LiVO3 [C2/m] by PBEsol, on the structure from r2SCAN+rVV10 => electronic permittivity in PBEsol 4.62
RbPd2Se3 [R-3m] by PBEsol, on the structure from r2SCAN+rVV10 => electronic permittivity in PBEsol 11.97
RbHgScSe3 [Cmcm] by PBEsol, on the structure from r2SCAN+rVV10 => electronic permittivity in PBEsol 7.45
CaO2 (calcium peroxide) [I4/mmm] by PBEsol, on the structure from HSE06 => electronic permittivity in PBEsol 3.41